First-principles data

When Bi2OS2 (Ibam) (+4.5% shear strain between [100] and [001]) is calculated with LDA, the energy relative to the unstrained cell is 2.499 meV/atom and the shear stress is 0.911 GPa.
When Zn4OTe3 (P-43m) (+3% biaxial strain in the (001) plane) is calculated with PET-OMAD-S (machine-learned potential), the energy relative to the unstrained cell is 9.868 meV/atom and the mean in-plane stress, positive in tension is 2.225 GPa.
We ran SevenNet-l3i5 (machine-learned potential) on CdPb2S2Se (Cm) (+2% biaxial strain in the (001) plane) and found that its energy relative to the unstrained cell is 3.847 meV/atom and its mean in-plane stress, positive in tension is 1.096 GPa.
When Ba2LiAuAs2 (P-6m2) (-1% biaxial strain in the (10-10) plane) is calculated with PET-OMat-S (machine-learned potential), the energy relative to the unstrained cell is 1.601 meV/atom and the mean in-plane stress, positive in tension is -0.928 GPa.